DD-PBE0 on HSE06 geometries predicts that a zinc–calcium defect pair (Zn_Ga–Ca_Ga) in wurtzite gallium(III) nitride (charge -1, spin 1/2, about Cs symmetry, nucleus: Zn with 4 N at 2.00 to 2.03 Å, part of the defect, 2.03 Å from the atom with the most spin) (remark: the isotropic part lacks core polarization) has an isotropic ⁶⁷Zn hyperfine coupling a of -22.7 MHz and an axial ⁶⁷Zn hyperfine coupling b (A∥ = a + 2b) of 3.03 MHz.
PBEsol on HSE06 geometries predicts that a sulfur–sulfur defect pair (S_O–S_O) in wurtzite zinc(II) oxide in P6_3mc, no. 186 (charge +1, spin 1/2, about Cs symmetry, nucleus: Zn with 3 O at 1.94 to 1.95 Å and 1 S at 2.28 Å, 2.28 Å from the atom with the most spin, mean of 2 alike) (remark: this charge is never the stable one; the isotropic part lacks core polarization) has an isotropic ⁶⁷Zn hyperfine coupling a of -4.99 MHz and an axial ⁶⁷Zn hyperfine coupling b (A∥ = a + 2b) of -0.88 MHz.
PBEsol on HSE06 geometries predicts that a zinc–fluorine defect pair (Zn_In–F_O) in cubic indium sesquioxide (charge +1, spin 1/2, on the In site with 6 O at a mean 2.19 Å, about C1 symmetry, nucleus: Zn with 5 O at 2.04 to 2.12 Å, part of the defect, 2.06 Å from the atom with the most spin) (remark: the isotropic part lacks core polarization) has an isotropic ⁶⁷Zn hyperfine coupling a of -36.7 MHz and an axial ⁶⁷Zn hyperfine coupling b (A∥ = a + 2b) of -8.32 MHz.
HSE06 predicts that Ca on Al's site next to Zn on Al's site in wurtzite AlN in P63mc (charge -1, spin 1/2, about Cs symmetry, nucleus: Zn with 4 N at 1.99 to 2.03 Å, part of the defect, 2.03 Å from the atom with the most spin) (remark: the isotropic part lacks core polarization) has an isotropic ⁶⁷Zn hyperfine coupling a of -20.7 MHz and an axial ⁶⁷Zn hyperfine coupling b (A∥ = a + 2b) of 2.79 MHz.
HSE06 gives Zn on Al's site next to interstitial H in alpha-Al2O3 in R-3c (charge +2, spin 1, about C1 symmetry, nucleus: Zn with 3 O at 1.86 to 1.89 Å, part of the defect, 3.12 Å from the atom with the most spin) (remark: the isotropic part lacks core polarization) an isotropic ⁶⁷Zn hyperfine coupling a of -0.12 MHz and an axial ⁶⁷Zn hyperfine coupling b (A∥ = a + 2b) of 0.10 MHz.
HSE06 predicts that Li on Zn's site next to interstitial F in InGaZnO4 in P2/m (Ga and Zn ordered in rows, charge +1, spin 3/2, about C1 symmetry, nucleus: Zn with 4 O at 1.94 to 1.98 Å, 4.22 Å from the atom with the most spin) (remark: the isotropic part lacks core polarization) has an isotropic ⁶⁷Zn hyperfine coupling a of -8.35 MHz and an axial ⁶⁷Zn hyperfine coupling b (A∥ = a + 2b) of 0.55 MHz.